Calculated properties

With B3LYP-D4/C-PCM with no outer waters, we obtain for [Al(C2H4NO2)(H2O)4]²⁺(aq) (octahedral, singlet, ligand bound by 1 amine N and 1 carboxyl O; ligand, in any protonation state: glycinate) a highest normal-mode frequency (harmonic) of 3803 1/cm. Calculations on [Rh(C3H4N2)(H2O)5]³⁺(aq) (octahedral, singlet, ligand bound by 1 ring N, protonated at ring N; ligand, in any protonation state: imidazole) with B3LYP-D4/C-PCM with no outer waters yield a highest normal-mode frequency (harmonic) of 3775 1/cm. With B3LYP-D4/C-PCM with no outer waters, we obtain for [Ag(C2O4)(OH)]2− in water (linear, singlet, ligand bound by 1 carboxyl O; ligand, in any protonation state: oxalate) a highest normal-mode frequency (harmonic) of 3799 1/cm. Calculations on aqueous [AsO(C2H4NO2)2(OH)2]⁻ (trigonal bipyramidal, singlet, ligand bound by 2 amine N; ligand, in any protonation state: glycinate) with B3LYP-D4/C-PCM with no outer waters yield a highest normal-mode frequency (harmonic) of 3512 1/cm. Calculations on Pt(C2H8N2)(OH)(H2O)⁺ (aq) (square planar, singlet, ligand bound by 2 amine N; ligand, in any protonation state: ethylenediamine) with B3LYP-D4/C-PCM with no outer waters yield a highest normal-mode frequency (harmonic) of 3799 1/cm. Calculations on V(C4H4O6)(H2O)4⁺ (aq) (octahedral, triplet, ligand bound by 1 alcohol O and 1 carboxyl O, protonated at alcohol O and carboxyl O; ligand, in any protonation state: L-tartrate) with B3LYP-D4/C-PCM with no outer waters yield a highest normal-mode frequency (harmonic) of 3817 1/cm. With B3LYP-D4/C-PCM with no outer waters, we obtain for [Zr(C2H3O3)(OH)(H2O)5]²⁺(aq) (dodecahedral, singlet, ligand bound by 1 alcohol OH and 1 carboxyl O, protonated at coordinated alcohol O; ligand, in any protonation state: glycolate) a highest normal-mode frequency (harmonic) of 3821 1/cm. With B3LYP-D4/C-PCM with no outer waters, we obtain for [Fe(C2H7NO)2(H2O)2]²⁺(aq) (octahedral, quintet, ligand bound by 2 alcohol OH and 2 amine N, protonated at coordinated alcohol O ×2; ligand, in any protonation state: ethanolamine) a highest normal-mode frequency (harmonic) of 3835 1/cm. With B3LYP-D4/C-PCM with no outer waters, we obtain for Cd(C2HO4)(H2O)5⁺ (aq) (octahedral, singlet, ligand bound by 1 carboxyl O, protonated at carboxyl O; ligand, in any protonation state: oxalate) a highest normal-mode frequency (harmonic) of 3825 1/cm. Calculations on [Zr(C6H5O3)(OH)(H2O)4]²⁺(aq) (pentagonal bipyramidal, singlet, ligand bound by 1 carbonyl O and 1 phenolic O; ligand, in any protonation state: maltolate) with B3LYP-D4/C-PCM with no outer waters yield a highest normal-mode frequency (harmonic) of 3870 1/cm. With B3LYP-D4/C-PCM with no outer waters, we obtain for Zr(C4H4O6)(OH)(H2O)4⁺ (aq) (distorted pentagonal bipyramidal, singlet, ligand bound by 1 alcohol O and 1 carboxyl O, protonated at alcohol O and carboxyl O; ligand, in any protonation state: L-tartrate) a highest normal-mode frequency (harmonic) of 3831 1/cm. Calculations on Pt(C3H3O4)(H2O)3⁺ (aq) (square planar, singlet, ligand bound by 1 carboxyl O, protonated at carboxyl O; ligand, in any protonation state: malonate) with B3LYP-D4/C-PCM with no outer waters yield a highest normal-mode frequency (harmonic) of 3765 1/cm.